DFT results

With HSEsol, we obtain for the (11-20) surface of CsGeSbBr6 (space group P312) (7.2 Å film) a CBM depth below vacuum of 3.24 eV.
Calculations on BaPdCl4(010) (space group Pbcn) (t_film = 18.6 Å) with r²SCAN yield a CBM depth below vacuum of 4.25 eV.
Calculations on ZnSnSbBi(11-20) (space group R3m) (t_film = 4.5 Å) with HSE06 (remark: doubtful: this k-mesh is coarse for a metal) yield a CBM depth below vacuum of 4.01 eV.
With SCAN+rVV10, we obtain for ordered Rb0.8K0.2F(110) (space group I4/m) (t_film = 12.4 Å) a CBM depth below vacuum of 0.43 eV.